First-principles data

Q: What does GGA-PBEsol give for diffusion of fluorine along the Σ3 (112)[1-10] symmetrical tilt grain boundary in body-centered cubic molybdenum (remark: the same calculation in r2SCAN missed its lab check)?
A: The energy of the substitutional F above the most stable state of F there is 0.12 eV and the energy of the interstitial F above the most stable state of F there is 0.00 eV.

Q: What does HSE06 give for the V<sub>Ga</sub>-S<sub>O</sub> complex in β-gallium oxide (in its lowest form at each charge) (remark: not checked against measurements)?
A: The relaxation volume (charge -3, Fermi level at the valence band top) is 8.3 Å³, the relaxation volume (charge -3, Fermi level at the conduction band bottom) is -13.9 Å³, the slope of the formation energy with tensile biaxial strain in the (001) plane (charge -3, Fermi level at the valence band top) is 54 meV/% and the slope of the formation energy with tensile strain under uniaxial stress along [100] (charge -3, Fermi level at the valence band top) is -55 meV/%.

Q: What does harmonic transition-state theory on rev-vdW-DF2 give for the reaction AlH(CH3)2* → AlH(CH3)* + CH3* on Al-terminated θ-CuAl2(001) precovered with 2.2 hfac per nm² (1.83 nm² cell, hfac: hexafluoroacetylacetonate) (remark: this method missed its lab check on clean surfaces' barriers; the layer rearranges into a lower form than its reference; the surface itself rearranges; counts from the reactant's rearranged layer; the search may have missed a lower arrangement of the layer)?
A: The log10 of the backward rate constant in s⁻¹ (300 °C, per site at unit coverages) is 6.3.

Q: What does r2SCAN+rVV10 give for reconstructed hydroxylated tetragonal SrTiO<sub>3</sub>(001) with SrO termination, μ2-OH bridging two Sr plus lattice OH, after substitution of 6.6 OH/nm² by F (1.21 nm² cell)?
A: The mean Bader charge (added F bonded to 2 Sr) is -0.85 e and the mean F-Sr bond length (added F bonded to 2 Sr) is 2.338 Å.

Task: estimate the r²SCAN result for the Cl<sub>C</sub>-Al<sub>Si</sub> complex in 4H-silicon carbide [P6<sub>3</sub>mc, hexagonal] (in its lowest form at each charge) (remark: not checked against measurements).
Answer: lowest principal value of the elastic dipole (positive if it expands the crystal) (charge 0) 15.0 eV, middle principal value of the elastic dipole (positive if it expands the crystal) (charge 0) 21.5 eV and highest principal value of the elastic dipole (positive if it expands the crystal) (charge 0) 26.1 eV

Task: estimate the GGA-PBEsol result for the band of the rock of CH3 bonded to Si (the highest in wavenumber of 3 such; 3 modes per cell) at the reacting site after the step SiMe3(NMe2) → SiMe3* + NMe2* on pristine GaAs(110) (1.4 nm² cell) (remark: the product may have lower forms).
Answer: harmonic wavenumber (intensity-weighted mean) 814 cm-1

Task: estimate the r2SCAN ΔSCF result for an O atom (of a hydroxyl; neighbours In at 2.17 Å (which has 5 O), In at 2.33 Å (6 O), In at 2.43 Å (5 O); H at 0.995 Å; 1.0 Å from the defect) at interstitial H (charge -1; as a hydroxyl; nearest metals In at 2.5 Å, In at 2.6 Å, In at 2.8 Å, In at 2.8 Å and In at 3.0 Å) in amorphous In2O3 (remark: a learned potential made the glass; it may ionize in a larger cell; metals trap two of the electrons, and in HSE06 such forms are almost never as stable as charge +1; includes a lasting rearrangement of the glass; without the cell's charged background, about 0.2 eV higher per unit of positive charge).
Answer: core-level O 1s binding-energy shift (relative to its element's mean in the defect-free film) 1.00 eV

Task: estimate the PBEsol on HSE06 geometries result for the Fe<sub>Al</sub> defect in wurtzite aluminum nitride (charge +1, spin 2, about C3v symmetry, nucleus: Al with 4 N at 1.88 to 1.94 Å, 3.06 Å from the atom with the most spin, mean of 3 alike) (remark: the isotropic part lacks core polarization).
Answer: isotropic ²⁷Al hyperfine coupling a 2.70 MHz and axial ²⁷Al hyperfine coupling b (A∥ = a + 2b) 0.74 MHz